DFT results

hybrid DFT (HSE06) gives Ti4CoAg3 [P4/mmm] a DOS near EF (about ±0.2 eV) of 0.470 states/eV per atom, a DOS spin polarization near EF of 15.88 % and a largest atomic spin magnetic moment of 1.724 μB. DFT (r2SCAN) gives Nb2Sn3Ge [Fdd2, orthorhombic] (uniaxially strained by -1.2% along [001]) a longest Ge–X distance (X = first-shell neighbor) of 2.871 angstrom and a mean transverse strain ε_trans of 0.386 %.